Calculated properties

ordered NbAs$_{0.5}$P$_{0.5}$(010) (space group Imm2) (3.4 Å film) was studied in PBEsol (remark: doubtful: the gap is so narrow that the bands may be crossed or inverted), where its calculated smallest direct gap equals 0.066 eV.